First-principles data

r²SCAN predicts that hexagonal Nb4AuZnC2 (P-6m2, No. 187) has a ⟨V_Bader⟩(Nb) of 13.5 Å³, a ⟨V_Bader⟩(Au) of 22.6 Å³, a ⟨V_Bader⟩(Zn) of 18.9 Å³ and a ⟨V_Bader⟩(C) of 11.2 Å³. r²SCAN predicts that hexagonal diamond Si (P63/mmc) has a K0 of 97 GPa. When Si (Fd-3m) is measured, the bulk modulus is 98.8 GPa (isothermal). r²SCAN gives cubic Pt7Sb (Fm-3m, No. 225) a nearest-neighbour spacing d(Pt–Pt) of 2.82 Å and a shortest Pt–Sb distance of 2.82 Å. r²SCAN gives PdPtGe2 (Pmn21) a mean imaginary part of the interband dielectric function from 800 to 2500 nm of 30. r2SCAN + SOC predicts that trigonal Y3ScC2S2 (P3m1, No. 156) has a r2SCAN+SOC band gap of 0.25 eV. r²SCAN predicts that monoclinic CaCoGa3 (C2/m, No. 12) has a Bader partial charge averaged over Ca sites of 1.34 e, a Bader partial charge averaged over Co sites of -0.52 e and a Bader partial charge averaged over Ga sites of -0.27 e. r²SCAN gives orthorhombic Sc5Al2Te2 (Cmce, No. 64) a total spin magnetization with SOC of 1.97 μB per formula unit. r2SCAN + SOC gives monoclinic CsGaThS4 (P2_1/m, No. 11) a spin-orbit-induced spin splitting in the valence band of 0.00 meV, a k-linear spin-splitting coefficient of the valence band of 0.00 eV Å, a spin splitting ΔCB of 0.00 meV and a conduction-band spin-splitting coefficient α of 0.00 eV Å. r²SCAN gives RbK2AgF6 (P21/c) an electron density-of-states effective mass of 12 m₀, a Nc at room temperature of 1e+21 per cm³, an energy separation to the next conduction band of the same spin of 0.00 eV, an energy distance to the bottom of the conduction band of opposite spin of 4.28 eV, an effective mass of holes of 8.4 m₀ and an effective hole mass for density of states calculations of 10 m₀. r²SCAN predicts that Cs5KF6 (C2/m) has a ⟨V_Bader⟩(Cs) of 35.5 Å³, a ⟨V_Bader⟩(K) of 21.2 Å³ and a ⟨V_Bader⟩(F) of 18.3 Å³. r²SCAN gives triclinic Pd4Cu2Zn (P1, No. 1) a ⟨V_Bader⟩(Pd) of 16.0 Å³, a ⟨V_Bader⟩(Cu) of 11.0 Å³ and a ⟨V_Bader⟩(Zn) of 11.2 Å³. r2SCAN+U gives monoclinic NiSn2F6 (C2/c, No. 15) a Bader partial charge averaged over Ni sites of 1.50 e, a Bader partial charge averaged over Sn sites of 1.62 e and a Bader partial charge averaged over F sites of -0.79 e. r²SCAN predicts that orthorhombic AgAu2Zn (Cmmm, No. 65) has an Ag 4d PDOS per atom integrated over occupied states of 9.9, a DOS-weighted average of E − EF over occupied Ag 4d states of -4.88 eV, an Au 5d PDOS per atom integrated over occupied states of 9.8, a DOS-weighted average of E − EF over occupied Au 5d states of -4.68 eV, a Zn 3d PDOS per atom integrated over occupied states of 10 and a DOS-weighted average of E − EF over occupied Zn 3d states of -7.70 eV. r²SCAN predicts that tetragonal ordered In0.5Ga0.5Sn (P4/mmm, No. 123) has a shortest In–Ga distance of 3.22 Å and a nearest-neighbour spacing d(Sn–Sn) of 3.22 Å. r²SCAN gives CuGa2Se4 (P-42m) a V/N of 23.4 Å³ per atom. r²SCAN predicts that monoclinic Ca3Ag4Ga2 (C2/m, No. 12) has an Im ε_inter at ħω = 0.5 eV of 100, an Im ε_inter at ħω = 0.75 eV of 67, an Im ε_inter at ħω = 1 eV of 41, an Im ε_inter at ħω = 1.25 eV of 24, an Im ε_inter at ħω = 1.5 eV of 17 and an Im ε_inter at ħω = 2 eV of 15.